Simulation summary

| compound | space group | theory | result |
|---|---|---|---|
| Cd1 O4 Sb2 | C2/m, no. 12 | r2SCAN+rVV10 | highest hole effective mass in any crystal direction 18.06 mₑ; vertical energy spacing from the valence band edge to the next band below 0.16 eV; closest approach in energy of the next band to the lowest conduction band in the vicinity of the CBM 0.23 eV; minimum splitting between the top two valence bands near the VBM 0.10 eV |
| orthorhombic LiMgN | - | r2SCAN | highest hole effective mass in any crystal direction 4.80 mₑ; vertical energy spacing from the valence band edge to the next band below 0.08 eV; minimum same-k energy spacing from the lowest conduction band to the next near the conduction band minimum 0.00 eV; minimum splitting between the top two valence bands near the VBM 0.00 eV |
| LiNbN2 | P63/mmc | r2SCAN | highest hole effective mass in any crystal direction 0.99 mₑ; DOS effective mass m_d* for holes 2.87 mₑ; vertical energy spacing from the valence band edge to the next band below 1.26 eV; minimum splitting between the top two valence bands near the VBM 1.04 eV; limited DOS effective mass of electrons 1.24 mₑ |
| Ba1 Mg1 O6 Sr1 Te1 | F-43m, no. 216 | r2SCAN | highest hole effective mass in any crystal direction 2.034 mₑ; vertical energy spacing from the valence band edge to the next band below 0.00 eV |
| Ba1 Se2 Tl2 | R-3m, no. 166 | r2SCAN+rVV10 | highest hole effective mass in any crystal direction 0.41 mₑ; vertical energy spacing from the valence band edge to the next band below 1.21 eV; closest approach in energy of the next band to the lowest conduction band in the vicinity of the CBM 0.57 eV; minimum splitting between the top two valence bands near the VBM 1.10 eV; splitting between the spin-up and spin-down conduction band minima 0.00 eV; absolute VBM offset between spin channels 0.00 eV |
| O1 Sn1 | P2_1/c, no. 14 | r2SCAN | highest hole effective mass in any crystal direction 1.59 mₑ; vertical energy spacing from the valence band edge to the next band below 1.42 eV; closest approach in energy of the next band to the lowest conduction band in the vicinity of the CBM 0.90 eV; minimum splitting between the top two valence bands near the VBM 1.01 eV; r2SCAN-calculated electron mass m*_e in the lightest direction of the layer plane 0.34 mₑ; largest-to-smallest conduction-band effective mass ratio in the layer plane from r2SCAN 1.9 |
| Bi1 Li1 Mn1 | P4/nmm, no. 129 | r2SCAN+rVV10 | highest hole effective mass in any crystal direction 1.01 mₑ; vertical energy spacing from the valence band edge to the next band below 0.00 eV; closest approach in energy of the next band to the lowest conduction band in the vicinity of the CBM 0.00 eV; minimum splitting between the top two valence bands near the VBM 0.00 eV |
| Ag2BrCl | R-3m | r2SCAN | highest hole effective mass in any crystal direction 0.88 mₑ; vertical energy spacing from the valence band edge to the next band below 0.00 eV; closest approach in energy of the next band to the lowest conduction band in the vicinity of the CBM 2.96 eV; minimum splitting between the top two valence bands near the VBM 0.00 eV |
| reidite-type HfSiO4 | - | r2SCAN | highest hole effective mass in any crystal direction 9.17 mₑ; vertical energy spacing from the valence band edge to the next band below 0.00 eV; closest approach in energy of the next band to the lowest conduction band in the vicinity of the CBM 0.00 eV; minimum splitting between the top two valence bands near the VBM 0.00 eV; splitting between the spin-up and spin-down conduction band minima 0.00 eV; absolute VBM offset between spin channels 0.00 eV |
| I1 Sc1 Te1 | Pmmn, no. 59 | r2SCAN | highest hole effective mass in any crystal direction 10.07 mₑ; vertical energy spacing from the valence band edge to the next band below 0.30 eV; closest approach in energy of the next band to the lowest conduction band in the vicinity of the CBM 0.00 eV; minimum splitting between the top two valence bands near the VBM 0.23 eV; mean intralayer effective mass of holes with the r²SCAN functional 0.27 mₑ |
| B3 Li1 N6 Sr4 | Im-3m, no. 229 | r2SCAN+rVV10 | highest hole effective mass in any crystal direction 0.89 mₑ; vertical energy spacing from the valence band edge to the next band below 0.00 eV; closest approach in energy of the next band to the lowest conduction band in the vicinity of the CBM 0.84 eV; minimum splitting between the top two valence bands near the VBM 0.00 eV; splitting between the spin-up and spin-down conduction band minima 0.00 eV; absolute VBM offset between spin channels 0.00 eV |
| ZnGa2GeO6 | R3 | r2SCAN | highest hole effective mass in any crystal direction 3.76 mₑ; vertical energy spacing from the valence band edge to the next band below 0.14 eV; closest approach in energy of the next band to the lowest conduction band in the vicinity of the CBM 3.76 eV; minimum splitting between the top two valence bands near the VBM 0.00 eV |